r²SCAN run on Cu2InSc8 (C2/m) finished: nearest neighbours (Sc–Cu) = 2.58 Å, nearest neighbours (Sc–In) = 3.01 Å
r²SCAN+U run on SrCoGe2O6 (C2/c) finished: volume = 12.6 Å³/atom
r²SCAN run on AcAs2Cs3O8 (P-3m1) finished: electrons per atom (filled shells, As 4s) = 0.5, band centre from the valence band top (filled shells, As 4s) = -7.51 eV, electrons per atom (filled shells, As 4p) = 1.2, band centre from the valence band top (filled shells, As 4p) = -3.90 eV, electrons per atom (filled shells, O 2p) = 4.9, band centre from the valence band top (filled shells, O 2p) = -1.65 eV
r²SCAN run on BaO8SbV2 (P-3), 121Sb Mössbauer spectrum finished: isomer shift against InSb (Sb) = 2.71 mm/s, quadrupole coupling (Sb) = 1.49 mm/s, field gradient Vzz (Sb) = -3.40 ×10²¹ V/m², field gradient's asymmetry (Sb) = 0.00
r²SCAN run on KP3Si2 (C2/c) finished: shear modulus = 26.4 GPa, Young's modulus = 66.4 GPa, Poisson ratio = 0.26, density = 2.30 g/cm³, hydrostatic bulk modulus = 44.6 GPa, universal anisotropy index = 1.8
r²SCAN+rVV10 run on Ba2Sb3 (Immm) finished: volume = 35.7 Å³/atom
r²SCAN run on Fe4IrZr5 (P4/mmm) finished: interband ε2 (3 eV) = 17, interband ε2 (5 eV) = 13
r²SCAN+rVV10 run on indium(III) selenide (In2Se3) (C2/m) finished: mean Bader charge (In) = 1.23 e, mean Bader charge (Se) = -0.82 e